PET-OMAD-S+D3(BJ) (machine-learned potential) predicts that the (100) surface of BeZn4Se3Te2 (space group Imm2) (8.1 Å film) has a surface energy of 0.61 J/m2.

HSE12 predicts that rhombohedral Sr<sub>4</sub>HgPb<sub>2</sub>(11-20) surface (space group R-3m, No. 166) (8.5 Å film) (remark: doubtful: it includes the strain energy of another functional's geometry) has a surface energy of 0.57 J/m2.

PET-OMAD-S (machine-learned potential) predicts that orthorhombic SrAs(100) surface (space group Immm, No. 71) (13.7 Å film) has a surface energy of 0.61 J/m2.

MACE-MPA-0 (machine-learned potential) predicts that orthorhombic PdAu(100) surface (space group Pmma, No. 51) (9.3 Å film) has a surface energy of 1.03 J/m2.

r²SCAN+D3(BJ)-ATM gives B20 PdGa(001) surface (14.6 Å film) (remark: doubtful: it includes the strain energy of another functional's geometry) a surface energy of 1.40 J/m2.

SevenNet-l3i5 (machine-learned potential) gives orthorhombic MgHg<sub>2</sub>Se<sub>3</sub>(100) surface (space group Imm2, No. 44) (6.5 Å film) a surface energy of 0.25 J/m2.

DFT (r2SCAN) gives the (10-10) surface of Mo2C (space group P-31m) (4.5 Å film) a surface energy of 3.17 J/m2.

rev-vdW-DF2 gives monoclinic SrZn<sub>2</sub>Sn<sub>2</sub>(100) surface (space group P2<sub>1</sub>/m, No. 11) (14.0 Å film) (remark: doubtful: it includes the strain energy of another functional's geometry) a surface energy of 0.63 J/m2.

SevenNet-0+D3(BJ) (machine-learned potential) predicts that dilithium tungstate-IV(100) surface (space group C2/c, No. 15) (9.8 Å film) has a surface energy of 0.59 J/m2.

DFT (PBEsol) gives tetragonal BaAgSb(100) surface (space group I4<sub>1</sub>md, No. 109) (9.4 Å film) a surface energy of 0.78 J/m2.

DFT-LDA gives cubic TaFe(110) surface (space group Pm-3m, No. 221) (8.6 Å film) a surface energy of 2.58 J/m2.

HISS gives tetragonal CaMnSb<sub>2</sub>(100) surface (space group P4/nmm, No. 129) (10.7 Å film) (remark: not the ground state; doubtful: it includes the strain energy of another functional's geometry) a surface energy of 0.98 J/m2.

HISS predicts that tetragonal In<sub>3</sub>BiTe<sub>4</sub>(100) surface (space group I4/mmm, No. 139) (9.4 Å film) (remark: doubtful: it includes the strain energy of another functional's geometry) has a surface energy of 0.25 J/m2.

rMS-RPBEl predicts that the (110) surface of ScTiIrNi (space group F-43m) (4.4 Å film) (remark: doubtful: it includes the strain energy of another functional's geometry) has a surface energy of 1.43 J/m2.

vdW-DF-cx predicts that orthorhombic RuIrCo<sub>3</sub>(010) surface (space group Imm2, No. 44) (5.3 Å film) (remark: doubtful: it includes the strain energy of another functional's geometry) has a surface energy of 3.55 J/m2.

hybrid DFT (HSE06) predicts that the (010) surface of Mg2Cd3Se2Te3 (space group Imm2) (8.9 Å film) has a surface energy of 0.30 J/m2.

DFT (r2SCAN) gives orthorhombic InGa<sub>2</sub>N<sub>2</sub>As(100) surface (space group Imm2, No. 44) (3.4 Å film) a surface energy of 0.50 J/m2.

DFT (r2SCAN) predicts that orthorhombic TaW<sub>5</sub>Mo<sub>6</sub>(001) surface (space group Immm, No. 71) (6.7 Å film) has a surface energy of 3.39 J/m2.

DFT (PBEsol) predicts that tetragonal NpNi<sub>2</sub>Ge<sub>2</sub>(100) surface (space group I4/mmm, No. 139) (6.0 Å film) (remark: not the ground state; doubtful) has a surface energy of 1.77 J/m2.

rev-vdW-DF2 gives tetragonal BaCuAs(110) surface (space group I4<sub>1</sub>md, No. 109) (4.7 Å film) (remark: doubtful: it includes the strain energy of another functional's geometry) a surface energy of 0.72 J/m2.

DFT-LDA predicts that tetragonal Zr<sub>2</sub>FeSi<sub>2</sub>(100) surface (space group P4/mbm, No. 127) (6.1 Å film) (remark: doubtful: it includes the strain energy of another functional's geometry) has a surface energy of 2.45 J/m2.

r²SCAN+rVV10 gives orthorhombic nickel diselenide(100) surface (7.3 Å film) a surface energy of 0.98 J/m2.

DFT (r2SCAN) gives tetragonal CePtSi(100) surface (space group I4<sub>1</sub>md, No. 109) (8.1 Å film) a surface energy of 1.56 J/m2.

hybrid DFT (HSE06) gives tetragonal Sr<sub>2</sub>AlBiO<sub>6</sub>(100) surface (space group I4/m, No. 87) (11.1 Å film) a surface energy of 1.16 J/m2.

DFT (r2SCAN) predicts that monoclinic MnAuO<sub>3</sub>(100) surface (space group P2<sub>1</sub>/m, No. 11) (17.8 Å film) (remark: not the ground state) has a surface energy of 1.38 J/m2.

DFT (PBEsol) predicts that tetragonal AgCuZn<sub>2</sub>(100) surface (space group I-4m2, No. 119) (9.3 Å film) has a surface energy of 1.35 J/m2.

DFT (r2SCAN) predicts that the (11-20) surface of Zr10Ga6N (space group P-31m) (8.1 Å film) has a surface energy of 1.95 J/m2.

hybrid DFT (HSE06) predicts that orthorhombic RbBeF<sub>3</sub>(001) surface (space group P2<sub>1</sub>2<sub>1</sub>2<sub>1</sub>, No. 19) (6.3 Å film) has a surface energy of 0.14 J/m2.

DFT (PBEsol) gives tetragonal TiFe<sub>2</sub>Al<sub>5</sub>(100) surface (space group I4/mmm, No. 139) (3.9 Å film) a surface energy of 2.06 J/m2.

HISS gives orthorhombic WNiSi(001) surface (space group Pnma, No. 62) (10.4 Å film) (remark: doubtful: it includes the strain energy of another functional's geometry) a surface energy of 3.09 J/m2.

MACE-MPA-0 (machine-learned potential) predicts that orthorhombic Sc<sub>6</sub>FeZn<sub>5</sub>(001) surface (space group Immm, No. 71) (6.9 Å film) has a surface energy of 1.20 J/m2.

hybrid DFT (HSE06) gives rhombohedral Sn<sub>3</sub>P<sub>4</sub>(11-20) surface (space group R-3m, No. 166) (6.1 Å film) (remark: doubtful: it includes the strain energy of another functional's geometry) a surface energy of 0.51 J/m2.